MgPbC₂O₆ [R3̄, No. 148] was studied in mBJ (remark: doubtful), where its CBM effective mass equals 1.67 m_0. GaAl5N5As [R3] was studied in SG4, where its CBM effective mass equals 0.22 m_0. CuLi₄AsBrCl [Imm2, No. 44] was studied in LDA, where its CBM effective mass equals 0.56 m_0. Within HSE06, PbHgLi₂Te₄ [I4̄2m, No. 121] (remark: doubtful) is found to have a CBM effective mass of 0.10 m_0. CuAg₂PS₄ [I4̄, No. 82] was studied in r2SCAN, where its CBM effective mass equals 0.23 m_0. Within r2SCAN, K₂GeMoN₄ [I4̄, No. 82] is found to have a CBM effective mass of 1.12 m_0. B₂NP [P4̄m2, No. 115] was studied in r2SCAN, where its CBM effective mass equals 0.31 m_0. LiNa₂PO₄ [I4̄2m, No. 121] was studied in r²SCAN+D3(BJ)-ATM, where its CBM effective mass equals 0.54 m_0.